formula & system & functional & remark & mean energy of the minority-spin Ga s level in the conduction band (above the valence band edge) [eV] & bottom of the minority-spin Ga s level in the conduction band (above the valence band edge) [eV] & top of the minority-spin Ga s level in the conduction band (above the valence band edge) [eV] & filling of the minority-spin Ga s level in the conduction band [%] & share on Ga of the minority-spin Ga s level in the conduction band [%] \\
\hline
Ga-substituted ZnSe (F-43m, 3.12% Ga occupancy on the Zn site, 6.9×10²⁰ cm⁻³) & periodic array of neutral dopants, at the undoped r2SCAN lattice, no spin-orbit coupling & TASK on r2SCAN geometries & not checked against measurements; its carriers are neither clearly free nor bound & 3.25 & 3.16 & 3.31 & 0.0 & 38 \\